Simulation summary

When orthorhombic As4SSc5 (space group Immm, #71) is calculated with r2SCAN meta-GGA, the field gradient Vzz (S) is 0.67 ×10²¹ V/m², the field gradient's asymmetry (S) is 0.37, the quadrupole coupling size (S) is 1.13 MHz and the highest NQR line (S) is 0.577 MHz.